DFT results

six-coordinate site of α-AlF$_3$(01$\bar{1}$2), ligand transfer F* + HBr → Br* + HF, which hands Br to a top Al atom (originally bonded to 6 F), A = 1.92 nm² per surface cell by transition-state theory on ωB97M-V//r²SCAN+rVV10 (remark: r2SCAN+rVV10 missed its lab check on barriers; a higher saddle may lie on the way; a lower path may exist; the products lie above the transition state) → log10 of the gas-surface reaction rate per open site in s⁻¹ at 1 Torr and 150 °C, gas phase as the initial state -2.4, log10 of the gas-surface reaction rate per open site in s⁻¹ at 1 Torr and 250 °C, gas phase as the initial state -1.5, log10 of the gas-surface reaction rate per open site in s⁻¹ at 1 Torr and 350 °C, gas phase as the initial state -0.9, log10 of the surface reaction rate constant in s⁻¹ at 150 °C, from the adsorbed state -1.1, log10 of the surface reaction rate constant in s⁻¹ at 250 °C, from the adsorbed state 1.6, log10 of the surface reaction rate constant in s⁻¹ at 350 °C, from the adsorbed state 3.5
Cl/NH-terminated β-Si$_3$N$_4$(0001) (6.0 Cl/nm², 6.0 NH/nm²), etch step (*N)SiCl3 + Cl2(g) → *NCl + SiCl4(g) (Cl2 breaking the last Si-N back bond; once the site has reacted with 2 HCl), 1.50 nm² slab model by transition-state theory on HSE06-D3(BJ)//r²SCAN+rVV10 (remark: r2SCAN+rVV10 missed its lab check on barriers; a lower path may exist; includes the strain of a crowded layer) → log10 of the elementary-step rate per free surface site in s⁻¹ from the gas at p = 1 Torr and T = 25 °C -34.6, log10 of the elementary-step rate per free surface site in s⁻¹ from the gas at p = 1 Torr and T = 250 °C -18.7, log10 of the elementary-step rate per free surface site in s⁻¹ from the gas at p = 1 Torr and T = 600 °C -10.2, log10 k (k in s⁻¹, reaction from the adsorbed state, 25 °C) -28.5, log10 k (k in s⁻¹, reaction from the adsorbed state, 250 °C) -11.4, log10 k (k in s⁻¹, reaction from the adsorbed state, 600 °C) -2.2
otherwise H-covered Ge(001) with a (2×1) reconstruction, reaction Si3H8(g) → SiH(SiH3)2* + H* (dissociative adsorption; SiH(SiH3)2 goes to the Ge atom and H to the Sn atom) at the two atoms of one dimer (bare Ge and bare Sn), lateral cell area of 2.56 nm² by transition-state theory on rev-vdW-DF2//r²SCAN+rVV10 (remark: r2SCAN+rVV10 missed its lab check on barriers; a lower path may exist) → common logarithm of the barrier-crossing frequency per free site, in s⁻¹, from the gas at 1 Torr and 300 °C -1.5, common logarithm of the barrier-crossing frequency per free site, in s⁻¹, from the gas at 1 Torr and 400 °C -1.1, common logarithm of the barrier-crossing frequency per free site, in s⁻¹, from the gas at 1 Torr and 500 °C -0.8, log10 of the surface reaction rate constant in s⁻¹, starting from the adsorbed state, at 300 °C 6.1, log10 of the surface reaction rate constant in s⁻¹, starting from the adsorbed state, at 400 °C 7.2, log10 of the surface reaction rate constant in s⁻¹, starting from the adsorbed state, at 500 °C 7.9
amorphous SiO2 with 4.1 F per nm², etch step (*O)3SiF + ClF3(g) → (*O)2SiF2 + *OClF2 (ClF3 breaking the Si-O back bond), at the Si that starts bonded to F at 1.56, O at 1.61, O at 1.62 and O at 1.64 Å, whose 1.64 Å bond breaks, 1.45 nm² cell by transition-state theory on rev-vdW-DF2//r²SCAN+rVV10 (remark: r2SCAN+rVV10 missed its lab check on barriers; a lower path may exist; one patch of a glass that a learned potential made; one site of one small amorphous model; the surface is metastable, as it has a lower form) → log10 of the elementary-step rate per free surface site in s⁻¹ from the gas at p = 1 Torr and T = 25 °C -5.0, log10 of the elementary-step rate per free surface site in s⁻¹ from the gas at p = 1 Torr and T = 250 °C -2.7, log10 of the elementary-step rate per free surface site in s⁻¹ from the gas at p = 1 Torr and T = 600 °C -1.2, log10 k (k in s⁻¹, reaction from the adsorbed state, 25 °C) -0.3, log10 k (k in s⁻¹, reaction from the adsorbed state, 250 °C) 4.8, log10 k (k in s⁻¹, reaction from the adsorbed state, 600 °C) 7.5
H-Ge(111) surface with each top Ge atom singly terminated, etch step (*Ge)SiCl3 + HCl(g) → *GeH + SiCl4(g) (HCl breaking the last Si-Ge back bond), 1.25 nm² slab model by transition-state theory on rev-vdW-DF2//r²SCAN+rVV10 (remark: r2SCAN+rVV10 missed its lab check on barriers) → log10 of the elementary-step rate per free surface site in s⁻¹ from the gas at p = 1 Torr and T = 25 °C -23.7, log10 of the elementary-step rate per free surface site in s⁻¹ from the gas at p = 1 Torr and T = 250 °C -12.4, log10 of the elementary-step rate per free surface site in s⁻¹ from the gas at p = 1 Torr and T = 600 °C -6.2, log10 k (k in s⁻¹, reaction from the adsorbed state, 25 °C) -18.2, log10 k (k in s⁻¹, reaction from the adsorbed state, 250 °C) -5.9
amorphous Si2N2O with 1.7 NH2, 3.4 OH and 3.4 NH per nm², etch step (*N)(*O)2SiF + HCl(g) → (*N)(*O)SiClF + *OH (HCl breaking the Si-O back bond), at the Si that starts bonded to F at 1.59, O at 1.62, O at 1.62 and N at 1.70 Å, whose 1.62 Å bond breaks, 1.18 nm² cell by transition-state theory on r²SCAN+rVV10 (remark: this method missed its lab check on barriers; its edge-sharing tetrahedra may be unusually reactive; one patch of a glass that a learned potential made; one site of one small amorphous model; the surface is metastable, as it has a lower form) → log10 of the elementary-step rate per free surface site in s⁻¹ from the gas at p = 1 Torr and T = 25 °C -8.7, log10 of the elementary-step rate per free surface site in s⁻¹ from the gas at p = 1 Torr and T = 250 °C -4.1, log10 of the elementary-step rate per free surface site in s⁻¹ from the gas at p = 1 Torr and T = 600 °C -1.5
MgF$_2$(110) slab, ligand transfer F* + SOCl2 → Cl* + SOFCl, which hands Cl to a top Mg atom (originally bonded to 5 F), A = 1.58 nm² per surface cell by transition-state theory on r²SCAN+rVV10 (remark: this method missed its lab check on barriers; a lower path may exist; the products lie above the transition state) → log10 of the gas-surface reaction rate per open site in s⁻¹ at 1 Torr and 250 °C, gas phase as the initial state -0.4, log10 of the gas-surface reaction rate per open site in s⁻¹ at 1 Torr and 350 °C, gas phase as the initial state -0.2, log10 of the surface reaction rate constant in s⁻¹ at 150 °C, from the adsorbed state -1.2, log10 of the surface reaction rate constant in s⁻¹ at 250 °C, from the adsorbed state 1.5, log10 of the surface reaction rate constant in s⁻¹ at 350 °C, from the adsorbed state 3.3
hydroxylated rutile SnO$_2$(110) (4.7 terminal OH nm⁻², 4.7 bridging OH nm⁻²), reaction O-H* + SnH4 → O-SnH3* + H2 (first ligand exchange), lateral cell area of 1.29 nm² by transition-state theory on r²SCAN+rVV10 (remark: this method missed its lab check on barriers; sensitive to the slab's thickness) → common logarithm of the barrier-crossing frequency per free site, in s⁻¹, from the gas at 1 Torr and 100 °C -6.5, common logarithm of the barrier-crossing frequency per free site, in s⁻¹, from the gas at 1 Torr and 200 °C -4.7, common logarithm of the barrier-crossing frequency per free site, in s⁻¹, from the gas at 1 Torr and 300 °C -3.5, common logarithm of the barrier-crossing frequency per free site, in s⁻¹, from the gas at 1 Torr and 400 °C -2.6, log10 of the surface reaction rate constant in s⁻¹, starting from the adsorbed state, at 100 °C 0.2, log10 of the surface reaction rate constant in s⁻¹, starting from the adsorbed state, at 200 °C 2.6